Ga8Ge2As8H9Cl8F [P3m1] by r2SCAN+rVV10 -> ρ 3.56 g/cc, energy relative to competing phases 51 meV atom⁻¹, E<sub>coh</sub> 3.06 eV per atom
Pd<sub>2</sub>P<sub>2</sub>O<sub>7</sub> [C2/c, #15] by r2SCAN meta-GGA -> ρ 4.61 g/cc, energy relative to competing phases -2 meV atom⁻¹, E<sub>coh</sub> 4.81 eV per atom
Mn<sub>3</sub>Co<sub>4</sub>Ge<sub>6</sub> (manganese cobalt germanide) [Cmm2, #35] by r2SCAN meta-GGA -> ρ 8.06 g/cc, energy relative to competing phases 118 meV atom⁻¹, E<sub>coh</sub> 4.07 eV per atom, electronic DOS g(E<sub>F</sub>) 0.28 per eV per atom
Pd8O4BrCl7 [P1] by r2SCAN meta-GGA -> ρ 5.13 g/cc, energy relative to competing phases 28 meV atom⁻¹, E<sub>coh</sub> 3.32 eV per atom
NaGeB6 [Imma] by r2SCAN meta-GGA -> ρ 3.44 g/cc, energy relative to competing phases 106 meV atom⁻¹, E<sub>coh</sub> 5.26 eV per atom
Zn3InAlO6 [R3m] by r2SCAN meta-GGA -> ρ 5.72 g/cc, energy relative to competing phases 34 meV atom⁻¹, E<sub>coh</sub> 4.53 eV per atom
V2Mo3O14 [P3] by r2SCAN+rVV10 -> ρ 3.52 g/cc, energy relative to competing phases 62 meV atom⁻¹, E<sub>coh</sub> 5.75 eV per atom
Na<sub>3</sub>Li<sub>2</sub>Ge<sub>3</sub> (sodium lithium germanide) [P6<sub>3</sub>/mcm, #193] by r2SCAN meta-GGA -> ρ 3.06 g/cc, energy relative to competing phases 160 meV atom⁻¹, E<sub>coh</sub> 2.36 eV per atom, electronic DOS g(E<sub>F</sub>) 0.44 per eV per atom
double perovskite NiMnIn<sub>2</sub>O<sub>6</sub> by r2SCAN+U -> ρ 7.00 g/cc, energy relative to competing phases 43 meV atom⁻¹
AgCu3Pd2O6 [Pmna] by r2SCAN meta-GGA -> ρ 7.07 g/cc, energy relative to competing phases 25 meV atom⁻¹, E<sub>coh</sub> 3.94 eV per atom
B<sub>2</sub>P<sub>2</sub>H<sub>7</sub>F<sub>3</sub> [P1, #1] by r2SCAN+rVV10 -> ρ 1.57 g/cc, energy relative to competing phases -16 meV atom⁻¹, E<sub>coh</sub> 3.72 eV per atom
CaLaAgSe<sub>3</sub> (calcium lanthanum silver selenide) [Pnma, #62] by r2SCAN meta-GGA -> ρ 5.67 g/cc, energy relative to competing phases 39 meV atom⁻¹, E<sub>coh</sub> 4.51 eV per atom